{"compound": "Na3ClI2", "space_group": "P-3m1", "method": "PBE", "formation energy from the elements [eV/atom]": -1.50}
{"compound": "Ge5C3", "space_group": "Pm", "method": "PET-MAD-S 1.6 (machine-learned potential)", "formation energy from the elements [eV/atom]": 0.57}
{"compound": "Re6SnGeC2", "space_group": "P4/mmm", "method": "RPBE", "remark": "doubtful: it includes the strain energy of another functional's geometry", "formation energy from the elements [eV/atom]": 0.53}
{"compound": "MnZn5O6", "space_group": "P3m1", "method": "PBE", "formation energy from the elements [eV/atom]": -1.41}
{"compound": "Ti2V2WMo", "space_group": "C2/m", "method": "SevenNet-0 (machine-learned potential)", "formation energy from the elements [eV/atom]": -0.11}
{"compound": "MoSn3S8", "space_group": "R-3m", "method": "PW91", "remark": "doubtful: it includes the strain energy of another functional's geometry", "formation energy from the elements [eV/atom]": -0.36}
{"compound": "AuCuIn4", "space_group": "I422", "method": "PBE", "remark": "doubtful: it includes the strain energy of another functional's geometry", "formation energy from the elements [eV/atom]": -0.07}
{"compound": "TiSn3S7Se", "space_group": "P3m1", "method": "rev-vdW-DF2", "formation energy from the elements [eV/atom]": -0.69}
{"compound": "NaLiCu2S2", "space_group": "Immm", "method": "PBEsol", "formation energy from the elements [eV/atom]": -0.61}
{"compound": "AuLi2AsSe4", "space_group": "P-42m", "method": "PBEsol", "formation energy from the elements [eV/atom]": -0.39}
{"compound": "Al3B5C", "space_group": "Amm2", "method": "r²SCAN+D3(BJ)", "remark": "doubtful: it includes the strain energy of another functional's geometry", "formation energy from the elements [eV/atom]": 0.13}
{"compound": "KHSO4", "space_group": "P2_1/c", "measured": "KHSO4 (Pbca): formation enthalpy = -1160.6 kJ/mol (298.15 K)", "method": "LAK", "remark": "doubtful: it includes the strain energy of another functional's geometry", "formation energy from the elements [eV/atom]": -1.72}
{"compound": "Th2Ga", "space_group": "I4/mcm", "method": "PET-MAD-S 1.6 (machine-learned potential)", "formation energy from the elements [eV/atom]": -0.47}
{"compound": "Ni20Zn3B6", "space_group": "Fm-3m", "method": "PBE", "formation energy from the elements [eV/atom]": -0.28}
{"compound": "Sc2CO", "space_group": "R-3m", "method": "PBEsol", "formation energy from the elements [eV/atom]": -1.99}
{"compound": "Ba2TiSnO6", "space_group": "P4/mmm", "method": "PBE", "remark": "doubtful: it includes the strain energy of another functional's geometry", "formation energy from the elements [eV/atom]": -2.59}